Simulation summary

Q: What does SevenNet-0 (machine-learned potential) give for VTaNb2N4 in P4/mmm, No. 123?
A: The volume is 11 Å³ per atom.

Q: What does DFT-PBE give for ordered PbS0.75Se0.25 in R-3m, No. 166?
A: The volume is 28 Å³ per atom.

Task: estimate the SevenNet-l3i5 (machine-learned potential) result for Li2VNbS6 in R3, No. 146.
Answer: volume 19 Å³ per atom

Q: What does DFT-PBE give for CaFeGa9 in P6_3/mmc, No. 194?
A: The volume is 18 Å³ per atom.

Task: estimate the DFT-PBE result for SnGeSeTe in Amm2, No. 38 (-2.25% biaxial strain in the (001) plane).
Answer: volume 28 Å³ per atom

Q: What does DFT-r2SCAN give for CsCl-type PdAl?
A: The volume is 14 Å³ per atom.

Q: What does rVV10 give for Zr3Si4C3Ge4 in R3m?
A: The volume is 18 Å³ per atom.

Q: What does DFT-r2SCAN give for CsTaS3 in P6_3mc, No. 186 (+1% biaxial strain in the (0001) plane)?
A: The volume is 29 Å³ per atom.